tetragonal Cu4ZrS4(001) surface (space group I-42m), 10.7 Å thin film
functional: DFT-PBEsol
theoretical bandgap: 1.07 eV

monoclinic ZrMo2O8 (zirconium molybdate) (space group C2/m)
functional: DFT-PBEsol
strong-absorption onset (α = 10 μm⁻¹): 3.265 eV
R at 589 nm: 16.86 %
refractive index at a wavelength of 589 nm: 2.393
589 nm extinction coefficient: 0.000
refractive index at a wavelength of 193 nm: 1.952
193 nm extinction coefficient: 1.329

monoclinic Sc3Hf2ZrN6(010) surface (space group C2/m), 14.3 Å thin film
functional: optB88-vdW
E_vac − E_F: 3.05 eV

tetragonal SnS2 (tin disulfide) (space group I-42d), Bi(Sn) defect, 1 in every 10 substituted
functional: LAK
total spin magnetic moment of the cell: 1 μ_B
maximum local spin moment: 0.158 μ_B

monoclinic Sb6S3Se2Te4 (space group Cm), two-dimensional (2D) nanosheet, 2-layer
functional: r²SCAN+D3(BJ)
energy of cleavage: 0.29 J/m^2

tetragonal NiAg2Zn5 (space group I4/mmm)
functional: DFT-r2SCAN
DOS within ~0.2 eV of E_F: 0.271 states/eV per atom

NbSn2S6, sheet
functional: DFT-PBEsol
DOS within ~0.4 eV of E_F: 0.233 states/eV per atom

triclinic K3ScH4F2 (space group P-1)
functional: PET-MAD-S 1.6 (machine-learned potential)
formation energy from the elements: -1.44 eV per atom

monoclinic MgZrTa2O8 (space group P2)
functional: DFT-r2SCAN
cell parameter a: 4.802 Å
lattice constant b: 5.702 Å
length of lattice vector c: 5.097 Å

tetragonal TaIrNiZn (space group I-4m2), Pt(Ir) defect, 1 in every 8 substituted
functional: MS-PBEl
DOS within ~0.4 eV of E_F: 0.590 states/eV per atom

trigonal Ta2WMo5N8 (space group P3m1), vanadium on the Mo site (site 4 of 5), doped with 6.67% vanadium
functional: HSE12
DOS within ~0.4 eV of E_F: 0.253 states/eV per atom

Hf4Zr3C7 (space group Cm), N substituting for C (site 4 of 7), 1 in 21
functional: DFT-HSE06
remark: doubtful: it includes the strain energy of another functional's geometry
energy of substitution: -2.29 eV

tetragonal BaMgCuAs2 (space group I-4m2), neutral Vac(Cu) defect, supercell size: 25 atoms
functional: DFT (LDA)
DOS within ~0.4 eV of E_F: 0.517 states/eV per atom

trigonal Pd3V2S8 (space group P-3m1), two-dimensional (2D) nanosheet, 3-layer
functional: r²SCAN+D3(BJ)-ATM
valence band maximum below the vacuum level: 6.83 eV

orthorhombic Hf2Ta2C3N (space group Pmmm), neutral Vac(Hf) defect (next to 4 C and 2 N), 32 atoms per supercell, pure elements as reference
functional: DFT-r2SCAN
energy of formation: 5.49 eV

orthorhombic Ca3Mn2O7 (space group Cmc21), Cr(Mn) defect, 1 in every 8 substituted
functional: r²SCAN+rVV10
remark: not the ground state
energy of substitution: -0.10 eV

trigonal HfZr2S6(11-20) surface (space group P-3m1), 4.7 Å thin film
functional: DFT-r2SCAN
surface energy per unit area: -0.06 J/m^2

A15 niobium-germanium (space group Pm-3n), Pb(Ge) defect, 1 in every 8 substituted
functional: DFT-HSE06
DOS within ~0.4 eV of E_F: 0.842 states/eV per atom

tetragonal MnFeAl2(100) surface (space group I-4m2), 3.6 Å thin film
functional: DFT-HSE06
DOS within ~0.2 eV of E_F: 0.302 states/eV per atom
degree of spin polarisation around E_F: -8.34 %
maximum local spin moment: 3.795 μ_B

orthorhombic Cu2InSn(001) surface (space group Pmmn), 7.1 Å thin film
functional: SOGGA
remark: doubtful
DOS within ~0.2 eV of E_F: 0.382 states/eV per atom

trigonal In4Ga2AsSb5 (space group P3m1), Hg(In) defect (site 2 of 4), 1 in every 12 substituted
functional: PBEsol+D3(BJ)
theoretical gap between the highest occupied and lowest unoccupied levels: 0.000 eV

Zn2GeTe4 (space group I-42m), (101) surface, 10.6 Å film
functional: HSEsol
remark: doubtful: it includes the strain energy of another functional's geometry
surface energy per unit area: 0.28 J/m^2

triclinic Hf7ZrN8 (space group P-1), neutral Vac(Hf) defect (site 1 of 4), supercell size: 32 atoms
functional: DFT-HSE06
DOS within ~0.4 eV of E_F: 0.216 states/eV per atom

rhombohedral InAl4P4As (space group R3m)
functional: DFT-r2SCAN
hole effective mass (harmonic mean over directions): 0.367 m₀

rhombohedral Zn4Al(10-11) surface (space group R-3m), 9.6 Å thin film
functional: DFT-PBEsol
E_vac − E_F: 4.23 eV

orthorhombic Sc6TeSe (space group Amm2)
functional: AM05
volume per atom: 21.8 A^3/atom

MgSc3In (space group Cmcm), (001) surface, 9.3 Å film
functional: vdW-DF3-opt1
remark: doubtful: it includes the strain energy of another functional's geometry
surface energy per unit area: 1.25 J/m^2

tetragonal TiMnRh2 (space group P4/mmm), neutral Rh(Mn) defect, supercell size: 32 atoms
functional: r²SCAN+rVV10
DOS within ~0.4 eV of E_F: 0.382 states/eV per atom
degree of spin polarisation around E_F: -9.24 %
total spin magnetic moment of the cell: 37.53 μ_B
maximum local spin moment: 4.154 μ_B

orthorhombic Nb5Sn (space group Cmmm)
functional: DFT-r2SCAN
formation energy from the elements: -0.13 eV per atom

monoclinic CdHgZn3Te5(010) surface (space group Cm), 8.8 Å thin film
functional: DFT-r2SCAN
surface energy per unit area: 0.26 J/m^2

orthorhombic ScTiN (space group Pnma)
functional: vdW-DF-cx
remark: doubtful: it includes the strain energy of another functional's geometry
formation energy from the elements: -1.37 eV per atom

ZrNiGe (space group P4/nmm), Bi substituting for Ge, 1 in 8
functional: DFT-PBEsol
energy of substitution: 1.77 eV